Interstitial B next to a vacancy of Nb in NbSi2 (P6222) (in a hole beside the vacant site) was studied in r²SCAN (remark: not checked against measurements), where its formation energy relative to that of off-center B on Nb's site equals -1.18 eV, its formation energy above that of the most favorable B site, at the Nb-rich extreme where the formation energy of a native defect falls to zero equals 4.58 eV, its formation energy above that of the most favorable B site, at the Si-rich extreme where the formation energy of a native defect falls to zero equals 0.00 eV and its E_f − E_f,min for B sites at mid-range chemical potentials equals 1.85 eV.